compound	symmetry	system	theory	remark	⁷³Ge hyperfine principal value A1 (ordered by increasing magnitude) [MHz]	intermediate-magnitude principal value of the ⁷³Ge hyperfine tensor [MHz]	principal component of A(⁷³Ge) with the largest absolute value [MHz]
tetragonal GeO2	-	Ge-site Hg, charge +1, spin 1/2, about D2h symmetry, nucleus: Ge with 6 O at 1.83 to 1.91 Å, 3.5 Å from the atom with the most spin, mean of 4 alike	HSE	the isotropic part lacks core polarization	4.06	5.05	5.17
diamond-cubic Ge	Fd-3m	interstitial Zn, at the measured lattice, charge +1, spin 1/2, about Td symmetry, nucleus: Ge with 4 Ge at 2.45 to 2.51 Å and 1 Zn at 2.57 Å, 2.57 Å from the atom with the most spin, mean of 4 alike	HSE	probably depends on the cell's size; the isotropic part lacks core polarization	-32.3	-33.3	-33.3
zinc-blende SiGe	F-43m	interstitial vanadium (V, which isn't a vacancy), an ordered alloy, charge 0, spin 1/2, about C3v symmetry, nucleus: Ge with 4 Si at 2.38 to 2.40 Å, 4.91 Å from the atom with the most spin	HSE	the ground state is unsure; the isotropic part lacks core polarization	-20.3	-20.3	-25.1
A-type La2O3	-	O interstitial adjacent to La-site Ge, charge 0, spin 1/2, about C1 symmetry, nucleus: Ge with 4 O at 1.76 to 1.78 Å, part of the defect, 3.1 Å from the atom with the most spin	HSE	this charge is never the stable one; the isotropic part lacks core polarization	8.76	9.10	9.48
cubic In2O3	-	In-site Zn adjacent to In-site Ge, charge +1, spin 1/2, on the In site with 6 O at a mean 2.18 Å and the In site with 6 O at a mean 2.19 Å, about C1 symmetry, nucleus: Ge with 6 O at 1.89 to 1.98 Å, part of the defect, 5.23 Å from the atom with the most spin	HSE	a lower, rearranged state exists; the isotropic part lacks core polarization	0.16	0.23	0.25